[r2SCAN+rVV10] ZrS2 (0001)/SrSb2O6 (11-20) junction: work of separation = 0.286 J/m², shortest distance across = 2.89 Å, interface dipole = -0.195 eV
[r2SCAN+rVV10] Cmcm ScSi(010) on P63/mmc Hf(0001), fit 4: work of separation = 2.62 J/m², shortest distance across = 2.87 Å, contact potential = -1.91 eV
[r2SCAN+rVV10] Fm-3m Pt(100) on P-3m1 Co2AlSi2(0001): work of separation = 4.71 J/m², shortest distance across = 2.24 Å, contact potential = 0.692 eV
[r2SCAN+rVV10] interface between Sn (100) and rhombohedral trifluoride-type AlF3 (01−12) (remark: this method failed a lab check: a work of adhesion's change between two substrates): work of separation = 0.220 J/m², work of adhesion (at most twice the metal's surface energy) = 0.222 J/m², contact angle = 129 degrees
[r2SCAN+rVV10] Rb2PbCl6 (111)/Cu2MgSiS4 (010) junction: work of separation = 0.405 J/m², shortest distance across = 2.33 Å, interface dipole = 0.451 eV
[r2SCAN+rVV10] Fm-3m AgBr(111) on P-3m1 Nd2O2S(0001): work of separation = 0.701 J/m², shortest distance across = 2.23 Å, interface dipole = 1.22 eV
[r2SCAN+rVV10] YScO3 (110)/Li2O (111) junction: work of separation = 0.885 J/m², shortest distance across = 1.76 Å, interface dipole = 0.232 eV
[r2SCAN+rVV10] SnF3 (110)/TbNiSb (110) junction, coincidence cell 2: work of separation = 2.02 J/m², shortest distance across = 2.15 Å, interface dipole = 1.65 eV
[r2SCAN+rVV10] CaMoO4 (001)/Ba2ZrS4 (001) junction: work of separation = 0.755 J/m², shortest distance across = 2.85 Å, interface dipole = 0.624 eV
[r2SCAN+rVV10] hexagonal CdS (11-20)/monoclinic BiVO4 (11-1) junction: work of separation = 0.505 J/m², shortest distance across = 2.28 Å, interface dipole = 0.710 eV
[r2SCAN+rVV10] CsH (100)/MgO (100) junction: work of separation = 0.297 J/m², shortest distance across = 2.23 Å, interface dipole = -1.36 eV
[r2SCAN+rVV10] SrZn2As2 (0001)/InTaO4 (010) junction: work of separation = 0.878 J/m², shortest distance across = 2.03 Å, interface dipole = 0.170 eV
[r2SCAN+rVV10] Se (10-10)/Ba3P2O8 (0001) junction: work of separation = 0.345 J/m², shortest distance across = 2.96 Å, interface dipole = 0.860 eV
[r2SCAN+rVV10] HfB12 (110)/TaON (100) junction, coincidence cell 2 (remark: this method failed a lab check: work of separation): work of separation = 2.12 J/m²
[r2SCAN+rVV10] Pmc21 InGaN2(010) [wurtzite (10-10)] on Cm AlGa3N4(010) [wurtzite (11-20)]: work of separation = 1.99 J/m², shortest distance across = 1.54 Å, interface dipole = 0.145 eV
[r2SCAN+rVV10] Dy (0001)/YGa2 (0001) junction: work of separation = 3.04 J/m², shortest distance across = 2.84 Å, contact potential = -1.02 eV